First-principles data

Q: What does mBJ give for Mg₃Nb₂O₈ (C2/m)?
A: The onset of strong absorption (10 per μm) is 5.390 eV, the reflectance at 589 nm is 9.732 %, the refractive index at 589 nm is 1.907, the extinction coefficient at 589 nm is 0.000, the refractive index at 193 nm is 2.042 and the extinction coefficient at 193 nm is 1.048.

Q: What does DFT (PBEsol) give for In₃AsS₃ (Cm)?
A: The onset of strong absorption (10 per μm) is 2.157 eV, the reflectance at 589 nm is 28.04 %, the refractive index at 589 nm is 3.185, the extinction coefficient at 589 nm is 0.435, the refractive index at 193 nm is 1.671 and the extinction coefficient at 193 nm is 1.943.

Q: What does evGW0@r2SCAN give for Ag₂HgSiS₄ (Pmn2₁) (-3% biaxial strain in the (001) plane)?
A: The onset of strong absorption (10 per μm) is 2.977 eV, the reflectance at 589 nm is 21.83 %, the refractive index at 589 nm is 2.753, the extinction coefficient at 589 nm is 0.044, the refractive index at 193 nm is 2.473 and the extinction coefficient at 193 nm is 1.482.

Q: What does r2SCAN meta-GGA give for Pb4SSe2Te (Cccm)?
A: The onset of strong absorption (10 per μm) is 1.692 eV, the reflectance at 589 nm is 53.44 %, the refractive index at 589 nm is 5.805, the refractive index at 193 nm is 0.900 and the extinction coefficient at 193 nm is 1.340.

Task: estimate the r2SCAN meta-GGA result for Ge₂SiN₄ (I-42d) (+1% uniaxial strain along [001]).
Answer: onset of strong absorption (10 per μm) 4.862 eV, reflectance at 589 nm 15.11 %, refractive index at 589 nm 2.272, extinction coefficient at 589 nm 0.000, refractive index at 193 nm 2.730 and extinction coefficient at 193 nm 0.808

Task: estimate the rev-vdW-DF2 result for Ti₄O₄TeS₃ (I4mm) (on the lattice of Zr4O4TeS3).
Answer: onset of strong absorption (10 per μm) 0.859 eV, reflectance at 589 nm 44.46 %, refractive index at 589 nm 3.829, extinction coefficient at 589 nm 2.064, refractive index at 193 nm 1.689 and extinction coefficient at 193 nm 1.074

Task: estimate the DFT (PBEsol) result for Sr2OTe (P4/nmm) (at 2 GPa).
Answer: onset of strong absorption (10 per μm) 2.972 eV, reflectance at 589 nm 21.31 %, refractive index at 589 nm 2.715, extinction coefficient at 589 nm 0.035, refractive index at 193 nm 1.749 and extinction coefficient at 193 nm 1.763

Q: What does M06-HF give for AgNaIn₂Te₄ (I-42m) (on the lattice of AgCuIn2Te4)?
A: The onset of strong absorption (10 per μm) is 6.185 eV, the reflectance at 589 nm is 12.31 %, the refractive index at 589 nm is 2.081, the extinction coefficient at 589 nm is 0.000, the refractive index at 193 nm is 2.734 and the extinction coefficient at 193 nm is 0.236.

Q: What does HSE06 hybrid DFT give for Ca₆W₂N₆O (R-3)?
A: The onset of strong absorption (10 per μm) is 2.538 eV, the reflectance at 589 nm is 21.15 %, the refractive index at 589 nm is 2.703, the extinction coefficient at 589 nm is 0.000, the refractive index at 193 nm is 2.260 and the extinction coefficient at 193 nm is 1.537.

Q: What does DFT (PBEsol) give for YSeO3F (P-1)?
A: The onset of strong absorption (10 per μm) is 4.606 eV, the reflectance at 589 nm is 9.507 %, the refractive index at 589 nm is 1.892, the extinction coefficient at 589 nm is 0.000, the refractive index at 193 nm is 1.997 and the extinction coefficient at 193 nm is 0.603.

Q: What does rSCAN give for CaSn₂Se₃ (P-3m1)?
A: The onset of strong absorption (10 per μm) is 1.861 eV, the reflectance at 589 nm is 42.54 %, the refractive index at 589 nm is 4.583, the extinction coefficient at 589 nm is 0.855, the refractive index at 193 nm is 1.000 and the extinction coefficient at 193 nm is 1.760.

In experiments on SrTe (Fm-3m), the refractive index is 2.408 (at 589 nm).
Task: estimate the DFT-LDA result for CsCl-type SrTe (Pm-3m).
Answer: onset of strong absorption (10 per μm) 1.598 eV, reflectance at 589 nm 30.65 %, refractive index at 589 nm 3.281, extinction coefficient at 589 nm 0.772, refractive index at 193 nm 1.410 and extinction coefficient at 193 nm 2.347

Task: estimate the HSE06 hybrid DFT result for CsKGe₂Sb₂ (P3m1) (on the lattice of CsKGe2As2).
Answer: onset of strong absorption (10 per μm) 2.198 eV, reflectance at 589 nm 35.90 %, refractive index at 589 nm 3.952, extinction coefficient at 589 nm 0.376, refractive index at 193 nm 1.065 and extinction coefficient at 193 nm 2.097

Task: estimate the r2SCAN+D3(BJ) result for Zr2PtS6 (P-31m) (+2% biaxial strain in the (0001) plane, other dimensions held).
Answer: onset of strong absorption (10 per μm) 1.790 eV, reflectance at 589 nm 40.77 %, refractive index at 589 nm 3.865, extinction coefficient at 589 nm 1.559, refractive index at 193 nm 1.730 and extinction coefficient at 193 nm 1.614

Task: estimate the TASK result for La₂ScAlO₆ (R-3).
Answer: onset of strong absorption (10 per μm) 5.813 eV, reflectance at 589 nm 11.49 %, refractive index at 589 nm 2.025, extinction coefficient at 589 nm 0.000, refractive index at 193 nm 2.603 and extinction coefficient at 193 nm 0.742

Task: estimate the DFT (PBEsol) result for NaZrPO₅ (C2/c) (+2.4% biaxial strain in the (001) plane).
Answer: onset of strong absorption (10 per μm) 4.655 eV, reflectance at 589 nm 9.890 %, refractive index at 589 nm 1.917, extinction coefficient at 589 nm 0.000, refractive index at 193 nm 1.689 and extinction coefficient at 193 nm 0.662

Q: What does DSH give for MgAl₂O₄ spinel (Fd-3m) (-1.5% uniaxial strain along [111]) (remark: doubtful: the k-mesh, or the interpolation on it, may be too coarse)?
A: The onset of strong absorption (10 per μm) is 9.277 eV.

Q: What does DFT (PBEsol) give for Pb₆S₂SeTe₃ (C2/m) (+1.5% biaxial strain in the (001) plane)?
A: The onset of strong absorption (10 per μm) is 1.239 eV, the reflectance at 589 nm is 66.87 %, the extinction coefficient at 589 nm is 4.824, the refractive index at 193 nm is 1.251 and the extinction coefficient at 193 nm is 1.585.

Task: estimate the DD-RSH-CAM result for RbBrI₆ (C2/m) (on the lattice of CsBrI6).
Answer: onset of strong absorption (10 per μm) 2.858 eV, reflectance at 589 nm 20.16 %, refractive index at 589 nm 2.629, refractive index at 193 nm 1.746 and extinction coefficient at 193 nm 0.068

Experiment gives unstrained MoSi2 (C11b, I4/mmm) a refractive index of 5.212 (single crystal, at 1239.8 nm, along c, ellipsometry).
Task: estimate the Hartree-Fock result for hexagonal MoSi₂ (-1% uniaxial strain along [11-20]).
Answer: onset of strong absorption (10 per μm) 6.428 eV, reflectance at 589 nm 28.86 %, refractive index at 589 nm 3.321, extinction coefficient at 589 nm 0.000, refractive index at 193 nm 4.844 and extinction coefficient at 193 nm 0.147

Task: estimate the HSE06 hybrid DFT result for CuNCO (Pm).
Answer: onset of strong absorption (10 per μm) 2.642 eV, reflectance at 589 nm 21.48 %, refractive index at 589 nm 2.727, extinction coefficient at 589 nm 0.000, refractive index at 193 nm 2.038 and extinction coefficient at 193 nm 1.608

In the lab, O2 (solid) at ambient pressure shows a refractive index of 1.25 (4 K).
Task: estimate the sX-LDA result for O (P4₂/mnm) (at 4 GPa) (remark: doubtful: the result may have an error that comes from the set-up or the analysis).
Answer: onset of strong absorption (10 per μm) 9.449 eV, reflectance at 589 nm 2.891 %, refractive index at 589 nm 1.410 and refractive index at 193 nm 1.488

Q: What does HSE06 hybrid DFT give for In₃GaAl₂As₆ (Cm) (+2.4% biaxial strain in the (001) plane, other dimensions held)?
A: The onset of strong absorption (10 per μm) is 2.302 eV, the reflectance at 589 nm is 32.29 %, the refractive index at 589 nm is 3.605, the extinction coefficient at 589 nm is 0.299, the refractive index at 193 nm is 1.679 and the extinction coefficient at 193 nm is 2.654.

Q: What does TASK give for Föppl-structure LiO (+1.5% uniaxial strain along [1-100], other dimensions held)?
A: The onset of strong absorption (10 per μm) is 5.790 eV, the reflectance at 589 nm is 5.278 %, the refractive index at 589 nm is 1.597, the extinction coefficient at 589 nm is 0.000, the refractive index at 193 nm is 1.771 and the extinction coefficient at 193 nm is 0.655.

Q: What does DFT (PBEsol) give for double perovskite LiLa₂RuO₆ (+2.4% biaxial strain in the (001) plane)?
A: The onset of strong absorption (10 per μm) is 1.904 eV, the reflectance at 589 nm is 32.44 %, the refractive index at 589 nm is 3.277, the extinction coefficient at 589 nm is 1.054, the refractive index at 193 nm is 2.274 and the extinction coefficient at 193 nm is 1.282.

Q: What does SOGGA11 give for Li2CuPS4 (I-42m)?
A: The onset of strong absorption (10 per μm) is 2.185 eV, the reflectance at 589 nm is 28.30 %, the refractive index at 589 nm is 3.249, the extinction coefficient at 589 nm is 0.264, the refractive index at 193 nm is 2.074 and the extinction coefficient at 193 nm is 1.213.

Q: What does HSE06 hybrid DFT give for LiBSe2 (I-42d) (-0.5% uniaxial strain along [001])?
A: The onset of strong absorption (10 per μm) is 4.751 eV, the reflectance at 589 nm is 17.75 %, the refractive index at 589 nm is 2.456, the extinction coefficient at 589 nm is 0.000, the refractive index at 193 nm is 3.147 and the extinction coefficient at 193 nm is 1.767.

Q: What does SG4 give for antiperovskite Sr₃GeO (Pnma) (remark: doubtful)?
A: The onset of strong absorption (10 per μm) is 0.649 eV.

Task: estimate the HSE06 hybrid DFT result for Sr₂Ca₂Bi₂Se (I4/mmm).
Answer: onset of strong absorption (10 per μm) 1.607 eV, reflectance at 589 nm 36.99 %, refractive index at 589 nm 3.762, extinction coefficient at 589 nm 1.098, refractive index at 193 nm 0.921 and extinction coefficient at 193 nm 1.418

Q: What does TASK give for PICl₆ (P-42₁m)?
A: The onset of strong absorption (10 per μm) is 4.594 eV, the reflectance at 589 nm is 8.170 %, the refractive index at 589 nm is 1.800, the extinction coefficient at 589 nm is 0.000, the refractive index at 193 nm is 1.466 and the extinction coefficient at 193 nm is 0.126.

Q: What does MS-PBEl give for MgBe2S3 (Cc)?
A: The onset of strong absorption (10 per μm) is 5.432 eV, the reflectance at 589 nm is 14.77 %, the refractive index at 589 nm is 2.248, the extinction coefficient at 589 nm is 0.000, the refractive index at 193 nm is 3.660 and the extinction coefficient at 193 nm is 1.081.

When BN (F-43m) is measured, the refractive index is 2.11 (cubic, at 500 nm, 298 K).
Q: What does HSE06 hybrid DFT give for BN (F-43m)?
A: The onset of strong absorption (10 per μm) is 10.62 eV, the reflectance at 589 nm is 11.54 %, the refractive index at 589 nm is 2.029, the extinction coefficient at 589 nm is 0.000, the refractive index at 193 nm is 2.193 and the extinction coefficient at 193 nm is 0.000.